Calculated properties

crystal & space group & system & observed & functional & result \\
\hline
ScBa$_{2}$NbO$_{6}$ & P4/mmm & biaxially strained by -0.8% in the (001) plane & - & r2SCAN meta-GGA & cell length a 4.083 Å; lattice parameter c 8.347 Å; D$_{calc}$ 6.068 g cm⁻³; average nearest-neighbor distance ⟨d$_{NN}$⟩ 2.165 Å; shortest Sc–neighbor distance in the first coordination shell 2.042 Å; distance from scandium to the furthest atom in its first coordination sphere 2.228 Å \\
Li4OI2 & - & sheet & - & DFT (PBEsol) & cell length a 4.014 Å; average nearest-neighbor distance ⟨d$_{NN}$⟩ 2.190 Å; vertical height h between the lowest and highest atoms 4.744 Å; shortest Li–neighbor distance in the first coordination shell 1.849 Å; distance from lithium to the furthest atom in its first coordination sphere 2.007 Å \\
RbPtVF$_{6}$ & Imma & - & - & PBE+U & cell length a 7.312 Å; lattice constant b 7.839 Å; lattice parameter c 10.72 Å \\
Ni2CuZn3 & P4/mmm & - & - & DFT (PBEsol) & cell length a 2.672 Å; lattice parameter c 9.907 Å; D$_{calc}$ 8.854 g cm⁻³; average nearest-neighbor distance ⟨d$_{NN}$⟩ 2.495 Å; shortest Cu–neighbor distance in the first coordination shell 2.567 Å; distance from copper to the furthest atom in its first coordination sphere 2.672 Å \\
NbO$_{2}$ & I4$_{1}$/amd & -1.5% uniaxial strain parallel to [001] & unstrained NbO2 (tetragonal, I41/a): density 5.9 g/cm³ (theoretical density) & DFT (PBEsol) & cell length a 4.005 Å; lattice parameter c 8.582 Å; D$_{calc}$ 6.027 g cm⁻³; average nearest-neighbor distance ⟨d$_{NN}$⟩ 2.003 Å; shortest O–neighbor distance in the first coordination shell 2.003 Å; distance from oxygen to the furthest atom in its first coordination sphere 2.125 Å \\
TiSn$_{2}$S$_{5}$Se & P3m1 & +1.5% uniaxial strain parallel to [0001] & - & PBE+D3(BJ) & cell length a 3.594 Å; lattice parameter c 17.54 Å; D$_{calc}$ 4.440 g cm⁻³; average nearest-neighbor distance ⟨d$_{NN}$⟩ 2.538 Å; shortest Ti–neighbor distance in the first coordination shell 2.435 Å; distance from titanium to the furthest atom in its first coordination sphere 2.598 Å \\
Co9S8 & Fm-3m & - & a = 9.923 Å (actual composition Co8.85S8, X-ray diffraction), density 5.321 g/cm³ (pycnometry) & r2SCAN meta-GGA & cell length a 9.716 Å; D$_{calc}$ 5.699 g cm⁻³; average nearest-neighbor distance ⟨d$_{NN}$⟩ 2.127 Å; shortest Co–neighbor distance in the first coordination shell 2.079 Å; distance from cobalt to the furthest atom in its first coordination sphere 2.457 Å \\
InGaO$_{3}$ & Cm & +0.8% uniaxial strain parallel to [001] & - & DFT (PBEsol) & cell length a 12.13 Å; lattice constant b 3.174 Å; lattice parameter c 6.474 Å; D$_{calc}$ 6.455 g cm⁻³; average nearest-neighbor distance ⟨d$_{NN}$⟩ 1.956 Å; shortest O–neighbor distance in the first coordination shell 1.870 Å \\
ScCrSi$_{3}$ & Cmmm & - & - & DFT (PBE) & cell length a 3.751 Å; lattice constant b 22.56 Å; lattice parameter c 3.798 Å \\
In6Te2Se3S & Cm & - & - & PBE+D3(BJ) & cell length a 17.17 Å; lattice constant b 4.109 Å; lattice parameter c 12.60 Å; D$_{calc}$ 5.423 g cm⁻³; average nearest-neighbor distance ⟨d$_{NN}$⟩ 2.666 Å; lattice parameter β (conventional cell) 123.3 degrees \\
Nb$_{2}$S$_{3}$Se & P3m1 & under an applied pressure of 1.5 GPa & - & r2SCAN+D3(BJ) & cell length a 3.346 Å; lattice parameter c 12.09 Å; D$_{calc}$ 5.115 g cm⁻³; average nearest-neighbor distance ⟨d$_{NN}$⟩ 2.483 Å \\
ZnSn$_{3}$O$_{4}$ & P4mm & under an applied pressure of 0.5 GPa & - & rev-vdW-DF2 & cell length a 3.864 Å; lattice parameter c 9.258 Å; D$_{calc}$ 5.833 g cm⁻³; average nearest-neighbor distance ⟨d$_{NN}$⟩ 2.155 Å; shortest O–neighbor distance in the first coordination shell 2.005 Å; distance from oxygen to the furthest atom in its first coordination sphere 2.263 Å \\
InAlPSb & R3m & - & - & DFT (PBE) & cell length a 4.262 Å; lattice parameter c 21.33 Å; D$_{calc}$ 4.372 g cm⁻³; average nearest-neighbor distance ⟨d$_{NN}$⟩ 2.583 Å \\
GeSi5N8 & I-4 & +1.6% biaxial strain in the (001) plane & - & DFT (PBE) & cell length a 6.641 Å; lattice parameter c 6.476 Å; D$_{calc}$ 3.781 g cm⁻³; average nearest-neighbor distance ⟨d$_{NN}$⟩ 1.768 Å; shortest N–neighbor distance in the first coordination shell 1.751 Å; distance from nitrogen to the furthest atom in its first coordination sphere 1.856 Å \\
SnGeO$_{2}$ & P4mm & - & - & r2SCAN+rVV10 & cell length a 3.672 Å; lattice parameter c 4.554 Å; D$_{calc}$ 6.040 g cm⁻³; average nearest-neighbor distance ⟨d$_{NN}$⟩ 2.107 Å \\
ZrTi$_{3}$O$_{8}$ & P1 & biaxially strained by +1% in the (001) plane & - & DFT (PBE) & cell length a 3.920 Å; lattice constant b 5.735 Å; lattice parameter c 7.657 Å; D$_{calc}$ 3.991 g cm⁻³; average nearest-neighbor distance ⟨d$_{NN}$⟩ 1.930 Å; shortest O–neighbor distance in the first coordination shell 1.856 Å \\